Calculated properties

## trigonal AuCuIn2Sb4 (space group #156)
BEEF-vdW results
atomic volume: 26.8 Å³ per atom